Calculated properties

scalar-relativistic r2SCAN predicts that an isolated neutral Cd–La atom pair (lowest of the calculated electronic states) has an E<sub>HOMO</sub> at R = 1.4 Å of -2.94 eV, an E<sub>HOMO</sub> at R = 1.5 Å of -2.71 eV, an E<sub>HOMO</sub> at R = 1.6 Å of -2.89 eV, an E<sub>HOMO</sub> at R = 1.8 Å of -3.01 eV, an E<sub>HOMO</sub> at R = 2 Å of -3.07 eV and an E<sub>HOMO</sub> at R = 2.2 Å of -3.13 eV.

scalar-relativistic r2SCAN predicts that an isolated pair of neutral Mg and Sb atoms (lowest electronic state found) has an E<sub>HOMO</sub> at R = 1.2 Å of -5.85 eV, an E<sub>HOMO</sub> at R = 1.3 Å of -5.67 eV, an E<sub>HOMO</sub> at R = 1.4 Å of -5.49 eV, an E<sub>HOMO</sub> at R = 1.5 Å of -5.30 eV, an E<sub>HOMO</sub> at R = 1.6 Å of -5.35 eV and an E<sub>HOMO</sub> at R = 1.8 Å of -4.93 eV.

scalar-relativistic r2SCAN gives an isolated neutral Zn–La atom pair (lowest of the calculated electronic states) an E<sub>HOMO</sub> at R = 0.3 Å of -2.75 eV, an E<sub>HOMO</sub> at R = 0.35 Å of -2.88 eV, an E<sub>HOMO</sub> at R = 0.4 Å of -2.20 eV, an E<sub>HOMO</sub> at R = 0.45 Å of -3.19 eV, an E<sub>HOMO</sub> at R = 0.5 Å of -3.77 eV and an E<sub>HOMO</sub> at R = 0.6 Å of -3.08 eV.

scalar-relativistic r2SCAN gives an isolated pair of neutral K and Mn atoms (lowest electronic state found) an E<sub>HOMO</sub> at R = 0.2 Å of -6.31 eV, an E<sub>HOMO</sub> at R = 0.25 Å of -6.30 eV, an E<sub>HOMO</sub> at R = 0.3 Å of -4.89 eV, an E<sub>HOMO</sub> at R = 0.35 Å of -4.25 eV, an E<sub>HOMO</sub> at R = 0.4 Å of -4.18 eV and an E<sub>HOMO</sub> at R = 0.45 Å of -4.21 eV.

scalar-relativistic r2SCAN gives an isolated neutral Be–Pd atom pair (lowest of the calculated electronic states) an E<sub>HOMO</sub> at R = 0.125 Å of -4.01 eV, an E<sub>HOMO</sub> at R = 0.15 Å of -3.98 eV, an E<sub>HOMO</sub> at R = 0.2 Å of -3.91 eV, an E<sub>HOMO</sub> at R = 0.25 Å of -3.95 eV, an E<sub>HOMO</sub> at R = 0.3 Å of -4.18 eV and an E<sub>HOMO</sub> at R = 0.35 Å of -4.19 eV.

scalar-relativistic r2SCAN predicts that an isolated neutral Na–Ar atom pair (lowest of the calculated electronic states) has an E<sub>HOMO</sub> at R = 0.4 Å of -5.61 eV, an E<sub>HOMO</sub> at R = 0.45 Å of -4.98 eV, an E<sub>HOMO</sub> at R = 0.5 Å of -3.33 eV, an E<sub>HOMO</sub> at R = 0.6 Å of -3.73 eV, an E<sub>HOMO</sub> at R = 0.7 Å of -3.32 eV and an E<sub>HOMO</sub> at R = 0.8 Å of -2.98 eV.

scalar-relativistic r2SCAN predicts that an isolated neutral Si–K atom pair (lowest of the calculated electronic states) has an E<sub>HOMO</sub> at R = 1 Å of -2.61 eV, an E<sub>HOMO</sub> at R = 1.1 Å of -2.68 eV, an E<sub>HOMO</sub> at R = 1.2 Å of -2.78 eV, an E<sub>HOMO</sub> at R = 1.3 Å of -2.87 eV, an E<sub>HOMO</sub> at R = 1.4 Å of -2.93 eV and an E<sub>HOMO</sub> at R = 1.5 Å of -2.95 eV.

scalar-relativistic r2SCAN predicts that an isolated neutral Be–Xe atom pair (lowest of the calculated electronic states) has an E<sub>HOMO</sub> at R = 0.4 Å of -2.17 eV, an E<sub>HOMO</sub> at R = 0.45 Å of -1.32 eV, an E<sub>HOMO</sub> at R = 0.5 Å of -2.83 eV, an E<sub>HOMO</sub> at R = 0.6 Å of -2.70 eV, an E<sub>HOMO</sub> at R = 0.7 Å of -2.42 eV and an E<sub>HOMO</sub> at R = 0.8 Å of -2.52 eV.

scalar-relativistic r2SCAN gives an isolated neutral H–C atom pair (lowest of the calculated electronic states) an E<sub>HOMO</sub> at R = 0.6 Å of -6.84 eV, an E<sub>HOMO</sub> at R = 0.7 Å of -6.76 eV, an E<sub>HOMO</sub> at R = 0.8 Å of -6.70 eV and an E<sub>HOMO</sub> at R = 0.9 Å of -6.45 eV.

scalar-relativistic r2SCAN predicts that an isolated neutral Br–Ag atom pair (lowest of the calculated electronic states) has an E<sub>HOMO</sub> at R = 2.2 Å of -6.39 eV.

scalar-relativistic r2SCAN gives an isolated pair of neutral He and Al atoms (lowest electronic state found) an E<sub>HOMO</sub> at R = 1.2 Å of -3.73 eV, an E<sub>HOMO</sub> at R = 1.3 Å of -3.64 eV, an E<sub>HOMO</sub> at R = 1.4 Å of -3.55 eV, an E<sub>HOMO</sub> at R = 1.5 Å of -3.48 eV, an E<sub>HOMO</sub> at R = 1.6 Å of -3.41 eV and an E<sub>HOMO</sub> at R = 1.8 Å of -3.33 eV.

scalar-relativistic r2SCAN predicts that an isolated pair of neutral Si and Zn atoms (lowest electronic state found) has an E<sub>HOMO</sub> at R = 1.8 Å of -5.33 eV, an E<sub>HOMO</sub> at R = 2 Å of -5.10 eV and an E<sub>HOMO</sub> at R = 2.2 Å of -4.92 eV.

scalar-relativistic r2SCAN gives an isolated pair of neutral N and Sn atoms (lowest electronic state found) an E<sub>HOMO</sub> at R = 0.15 Å of -2.70 eV, an E<sub>HOMO</sub> at R = 0.2 Å of -4.91 eV, an E<sub>HOMO</sub> at R = 0.25 Å of -4.58 eV, an E<sub>HOMO</sub> at R = 0.3 Å of -4.35 eV, an E<sub>HOMO</sub> at R = 0.35 Å of -3.87 eV and an E<sub>HOMO</sub> at R = 0.4 Å of -2.59 eV.

scalar-relativistic r2SCAN gives an isolated neutral Ga–As atom pair (lowest of the calculated electronic states) an E<sub>HOMO</sub> at R = 1.2 Å of -7.18 eV, an E<sub>HOMO</sub> at R = 1.3 Å of -6.89 eV, an E<sub>HOMO</sub> at R = 1.4 Å of -6.62 eV, an E<sub>HOMO</sub> at R = 1.5 Å of -6.38 eV, an E<sub>HOMO</sub> at R = 1.6 Å of -6.16 eV and an E<sub>HOMO</sub> at R = 1.8 Å of -5.78 eV.

scalar-relativistic r2SCAN predicts that an isolated neutral Ge–Ag atom pair (lowest of the calculated electronic states) has an E<sub>HOMO</sub> at R = 1.3 Å of -5.03 eV, an E<sub>HOMO</sub> at R = 1.4 Å of -4.91 eV, an E<sub>HOMO</sub> at R = 1.5 Å of -4.81 eV, an E<sub>HOMO</sub> at R = 1.6 Å of -4.61 eV, an E<sub>HOMO</sub> at R = 1.8 Å of -4.50 eV and an E<sub>HOMO</sub> at R = 2 Å of -4.45 eV.

scalar-relativistic r2SCAN predicts that an isolated neutral Rh–Au atom pair (lowest of the calculated electronic states) has an E<sub>HOMO</sub> at R = 0.9 Å of -4.97 eV, an E<sub>HOMO</sub> at R = 1 Å of -4.75 eV, an E<sub>HOMO</sub> at R = 1.1 Å of -5.03 eV, an E<sub>HOMO</sub> at R = 1.2 Å of -4.85 eV, an E<sub>HOMO</sub> at R = 1.3 Å of -4.22 eV and an E<sub>HOMO</sub> at R = 1.4 Å of -3.73 eV.

scalar-relativistic r2SCAN gives an isolated neutral He–Xe atom pair (lowest of the calculated electronic states) an E<sub>HOMO</sub> at R = 0.8 Å of -3.41 eV, an E<sub>HOMO</sub> at R = 0.9 Å of -3.36 eV, an E<sub>HOMO</sub> at R = 1 Å of -3.22 eV, an E<sub>HOMO</sub> at R = 1.1 Å of -3.12 eV, an E<sub>HOMO</sub> at R = 1.2 Å of -3.31 eV and an E<sub>HOMO</sub> at R = 1.3 Å of -3.79 eV.

scalar-relativistic r2SCAN gives an isolated neutral He–He atom pair (lowest of the calculated electronic states) an E<sub>HOMO</sub> at R = 2 Å of -15.98 eV and an E<sub>HOMO</sub> at R = 2.2 Å of -16.19 eV.

scalar-relativistic r2SCAN predicts that an isolated neutral Si–Sr atom pair (lowest of the calculated electronic states) has an E<sub>HOMO</sub> at R = 1.8 Å of -3.26 eV, an E<sub>HOMO</sub> at R = 2 Å of -3.03 eV, an E<sub>HOMO</sub> at R = 2.2 Å of -3.16 eV, an E<sub>HOMO</sub> at R = 2.4 Å of -3.43 eV and an E<sub>HOMO</sub> at R = 2.6 Å of -3.59 eV.

scalar-relativistic r2SCAN predicts that an isolated neutral Ne–Bi atom pair (lowest of the calculated electronic states) has an E<sub>HOMO</sub> at R = 2 Å of -3.82 eV, an E<sub>HOMO</sub> at R = 2.2 Å of -4.31 eV, an E<sub>HOMO</sub> at R = 2.4 Å of -4.71 eV, an E<sub>HOMO</sub> at R = 2.6 Å of -5.01 eV, an E<sub>HOMO</sub> at R = 2.8 Å of -5.21 eV and an E<sub>HOMO</sub> at R = 3 Å of -5.35 eV.

scalar-relativistic r2SCAN gives an isolated neutral Na–Ge atom pair (lowest of the calculated electronic states) an E<sub>HOMO</sub> at R = 0.15 Å of -3.88 eV, an E<sub>HOMO</sub> at R = 0.2 Å of -3.76 eV, an E<sub>HOMO</sub> at R = 0.25 Å of -2.70 eV, an E<sub>HOMO</sub> at R = 0.3 Å of -2.89 eV, an E<sub>HOMO</sub> at R = 0.35 Å of -3.44 eV and an E<sub>HOMO</sub> at R = 0.4 Å of -4.49 eV.

scalar-relativistic r2SCAN gives an isolated pair of neutral As and Tl atoms (lowest electronic state found) an E<sub>HOMO</sub> at R = 2.4 Å of -4.71 eV.

scalar-relativistic r2SCAN predicts that an isolated neutral Ga–Ba atom pair (lowest of the calculated electronic states) has an E<sub>HOMO</sub> at R = 0.7 Å of -3.71 eV, an E<sub>HOMO</sub> at R = 0.8 Å of -2.86 eV, an E<sub>HOMO</sub> at R = 0.9 Å of -2.90 eV, an E<sub>HOMO</sub> at R = 1 Å of -3.02 eV, an E<sub>HOMO</sub> at R = 1.1 Å of -3.10 eV and an E<sub>HOMO</sub> at R = 1.2 Å of -3.14 eV.

scalar-relativistic r2SCAN predicts that an isolated neutral Zr–Pd atom pair (lowest of the calculated electronic states) has an E<sub>HOMO</sub> at R = 0.7 Å of -4.09 eV, an E<sub>HOMO</sub> at R = 0.8 Å of -3.97 eV, an E<sub>HOMO</sub> at R = 0.9 Å of -3.84 eV, an E<sub>HOMO</sub> at R = 1 Å of -3.86 eV, an E<sub>HOMO</sub> at R = 1.1 Å of -3.87 eV and an E<sub>HOMO</sub> at R = 1.2 Å of -3.85 eV.